Simulation summary

With r2SCAN, we obtain for AcIr2P [No. 63] a magnetic moment per atom of 0.00 μ_B/atom.
With r2SCAN, we obtain for WC-type ruthenium monoboride a magnetic moment per atom of 0.00 μ_B/atom.
Calculations on LiScRu4Sb2 [No. 166] with r2SCAN yield a magnetic moment per atom of 0.00 μ_B/atom.
With r2SCAN+rVV10, we obtain for β-niobium oxynitride a magnetic moment per atom of 0.00 μ_B/atom.